{"formula": "ZrCp(NMe2)3 adsorbed on fluorinated rutile SnO2(110), with 4.7 terminal F and 4.7 bridging F per nm²", "case": "molecular adsorbate, areal density 0.78 nm⁻²", "xc": "r2SCAN+rVV10", "remark": "the gap nearly closes, so it's sensitive to the cell and method; a lower structure may have been missed; at best metastable, as a reacted form is lower in r2SCAN+rVV10", "d_min(Zr_ads-F_surf) [Å]": 2.23, "largest adsorption-induced change in Zr-N bond length [Å]": 0.316, "largest adsorption-induced change in Zr-C bond length [Å]": -0.071, "largest adsorption-induced change in C-N bond length [Å]": -0.012}